r2SCAN with semicore states predicts that an O atom (bonded to 2 Ga and 1 Zn at 1.86 to 2.00 Å) in InGaZnO4 quenched into the amorphous state at 3 K ps⁻¹ (pristine structure from quench run 8) (remark: such values missed their lab check; a learned potential made the glass) has a quadrupole coupling C_Q of ¹⁷O of 5.29 MHz.